Calculated properties

## bare copper(111), reaction C5HF6O2* + H2 → Hhfac + H* at a full inhibitor layer of hexafluoroacetylacetone (enol) (bound by Hhfac → C5HO2F6* + ½ H2; 2.7 per nm²), 1.48 nm² surface unit cell
optB88-vdW//r²SCAN+rVV10 results
remark: r2SCAN+rVV10 missed its lab check on layers' densities and losses
reaction energy (from the separated reactants to the adsorbed products): -0.28 eV
reaction energy (from the separated reactants to the separated products): 0.75 eV
reaction energy (from the separated reactants to the separated products, with the surface annealed): 0.70 eV
desorption energy of the gaseous product: 1.02 eV

## H-transfer step from adsorbed CH3C(O)2CHC(CH3)O to the Ru(10-11) surface, CH3C(O)2CHC(CH3)O* → CH3C(O)2CHC(CH2)O* + H*
optB88-vdW//rev-vdW-DF2 results
remark: not checked against measurements
reaction energy (each species adsorbed separately): -0.45 eV

## pristine (100) surface of TiN, reaction BuCCH → C6H9* + H* (by C-H scission, with the H going to the surface's N; BuCCH = 1-hexyne), 1.16 nm² surface unit cell
rev-vdW-DF2//r²SCAN+rVV10 results
remark: not checked against measurements
reaction energy (from the separated reactants to the adsorbed products): -0.06 eV

## H-transfer step from adsorbed CHOH to the Rh(211) surface, CHOH* → COH* + H*
rev-vdW-DF2 results
remark: not checked against measurements
reaction energy (each species adsorbed separately): -0.41 eV

## cyclo[CH2CH2CH2CH2CH2CH2](ads) → cyclo[CH2CH2CH2CH2CH2CH](ads) + H(ads) on the mixed Ru/Si-terminated (110) surface of CsCl-structured RuSi
rev-vdW-DF2 results
remark: not checked against measurements
reaction energy (each species adsorbed separately): 0.53 eV

## decomposition of CH3CHCHC* into CH3CCHC* and H* over Ni/Si-terminated NiSi(010) (lattice constants ordered b < a < c)
r²SCAN+rVV10//rev-vdW-DF2 results
remark: not checked against measurements
reaction energy (each species adsorbed separately): 0.01 eV

## F-transfer step from adsorbed SiH2F to the Mo(110) surface, SiH2F* → SiH2* + F*
rev-vdW-DF2 results
remark: not checked against measurements
reaction energy (each species adsorbed separately): 0.15 eV

## otherwise clean Si(001)-2×1, with its top layer of Ge, reaction AsHC(CH3)3* → AsH* + H* + CH2C(CH3)2(g) (β-hydride elimination; the group's β H atom goes to a surface Ge atom that is three or more bonds from its site) at the two atoms of one dimer (Ge-AsHC(CH3)3 and Ge-H), 2.36 nm² cell
RPBE//r²SCAN+rVV10 results
remark: not checked against measurements
reaction energy (to the separated products): 0.13 eV

## reaction W((CH3)3CN)2(N(CH3)2)* → W((CH3)3CN)(N(CH3)2)* + (CH3)3CN* on W(110)
r²SCAN+rVV10//rev-vdW-DF2 results
remark: this method puts whole depositions too far uphill
reaction energy (each species adsorbed separately): -1.32 eV

## MoSi2(10-11) surface reaction CH3NH* → CH3N* + H* (hexagonal crystal structure, Si-terminated slab)
RPBE//rev-vdW-DF2 results
remark: not checked against measurements
reaction energy (each species adsorbed separately): 0.15 eV

## reaction Ni(tmeda)* → Ni* + tmeda* on Ni-terminated δ-Ni2Si(100) (axes b < a < c), tmeda: tetramethylethylenediamine
RPBE//rev-vdW-DF2 results
remark: this method puts whole depositions too far uphill
reaction energy (each species adsorbed separately): 0.01 eV

## Rh(C2H5)F2* → Rh(C2H5)F* + F* on Al/Rh-terminated RhAl(110)
RPBE//rev-vdW-DF2 results
remark: this method puts whole depositions too far uphill
reaction energy (each species adsorbed separately): -0.04 eV

## NH2/OH/NH-terminated amorphous Si2N2O (1.7, 3.4 and 3.4 groups/nm², respectively), reaction N-H* + Hf(NEtMe)4 → N-Hf(NEtMe)3* + HNEtMe (Hf(NEtMe)4 = tetrakis(ethylmethylamido)hafnium), 1.18 nm² surface unit cell
rev-vdW-DF2//r²SCAN+rVV10 results
remark: not checked against measurements; its edge-sharing tetrahedra may be unusually reactive; one patch of a glass that a learned potential made; the gaseous product is hardly bound there; the slab has a lower form
reaction energy (from the separated reactants to the adsorbed products): -0.76 eV

## non-crystalline SiO2 with 4.1 surface OH groups per square nanometer, reaction O-H* + Ru(tmm)(CO)3 → O-Ru(CO)3(tmm·H)* (Ru(tmm)(CO)3 = tricarbonyl(trimethylenemethane)ruthenium) at a full inhibitor layer of (dimethylamino)trimethylsilane (bound by SiMe3(NMe2) + H* → SiC3H9* + C2H7N; 2.8 per nm²), 1.45 nm² surface unit cell
optB88-vdW//r²SCAN+rVV10 results
remark: not checked against measurements; one patch of a glass that a learned potential made; the slab has a lower form
reaction energy (from the separated reactants to the adsorbed products): 1.40 eV

## Co(0001) at a terrace loading of 1.2 Br/nm², etch step *CoBr + *Br → CoBr2(g) (the Co is an adatom, and takes Br from the terrace), surface unit cell of 0.84 nm²
r²SCAN+rVV10 results
remark: not checked against measurements
reaction energy (to the adsorbed products, before desorption): 0.01 eV

## amorphous HfO2 with 6.7 OH per nm², reaction OH* + FC6H4NH2 → C6H5FN* + H2O, 1.19 nm² cell
r²SCAN+rVV10 results
remark: not checked against measurements; one patch of a glass that a learned potential made
reaction energy (from the separated reactants to the adsorbed products): -0.37 eV
reaction energy (from the separated reactants to the separated products): 0.60 eV
reaction energy (from the separated reactants to the separated products, with the surface annealed): 0.23 eV
desorption energy of the gaseous product: 0.97 eV

## non-crystalline Ta2O5 with 4.7 surface OH groups per square nanometer, reaction O-H* + MoCl5 → O-MoCl4* + HCl at a full inhibitor layer of bis(dimethylamino)dimethylsilane (bound by SiMe2(NMe2)2 + H* → SiC4H12N* + C2H7N; 3.1 per nm²), less one molecule per cell,, 1.27 nm² surface unit cell
r²SCAN+rVV10 results
remark: not checked against measurements; one patch of a glass that a learned potential made; other bonds change too; the slab has a lower form
reaction energy (from the separated reactants to the separated products): -0.92 eV

## porous carbon-doped oxide (SiCOH) with a methyl-to-silicon ratio of 2:3 (Si27C18O45H54 supercell), reaction Si-O + H2O → Si-OH + H-O of one molecule with one Si-O bond, representative scissile bond of 1.63 Å, attacked Si center bearing 3 O and 1 C, departing O 2-fold coordinated by Si with a bond angle of 134°
rev-vdW-DF2 on r²SCAN+rVV10 geometries results
remark: the same calculation in r2SCAN+rVV10 missed its lab check on reaction energies; the glass is a bond-switching model
reaction energy (from the free gas and the empty glass, negative if favourable): -0.12 eV

## bare monoclinic ZrO2(-111), reaction Hf(NEtMe)4 → Hf(NEtMe)3* + NEtMe* (dissociative adsorption), surface cell area 1.33 nm²
r²SCAN+rVV10 results
remark: not checked against measurements
reaction energy (from the separated reactants to the product): -2.92 eV
reaction energy (from the separated reactants to the product, at the best site found): -3.85 eV

## cyclo[CH2CH2CH2CH2CH2CH2CHCH]_ads → cyclo[CH2CH2CH2CHCH2CH2CHCH]_ads + H_ads at the iridium (111) surface
rev-vdW-DF2 results
remark: not checked against measurements
reaction energy (each species adsorbed separately): -0.03 eV

## non-crystalline Al2O3 with 7.2 surface OH groups per square nanometer, reaction O-H* + MoO2Cl2 → O-MoO2Cl* + HCl at a full inhibitor layer of CF3COOH (bound by CF3COOH + OH* → C2O2F3* + H2O; 3.6 per nm²), 1.11 nm² surface unit cell
HSE06-D3(BJ)//r²SCAN+rVV10 results
remark: not checked against measurements; one patch of a glass that a learned potential made; other bonds change too; the slab has a lower form
reaction energy (from the separated reactants to the adsorbed products): 0.08 eV
reaction energy (from the separated reactants to the separated products): 0.09 eV

## the reaction O2* → 2 O* on Co/Si-terminated CoSi(100)
r²SCAN+rVV10//rev-vdW-DF2 results
remark: not checked against measurements; the slab's lower magnetic state isn't used
reaction energy (each species adsorbed separately): -3.60 eV

## the reaction Al(C2H5)2Cl* → Al(C2H5)Cl* + C2H5* on Al-terminated Al3Ta(110)
r²SCAN+rVV10//rev-vdW-DF2 results
remark: this method puts whole depositions too far uphill
reaction energy (each species adsorbed separately): 0.34 eV

## the reaction N2H4* → NH2NH* + H* on N-terminated ε-TaN(10-11)
RPBE//rev-vdW-DF2 results
remark: not checked against measurements
reaction energy (each species adsorbed separately): -1.29 eV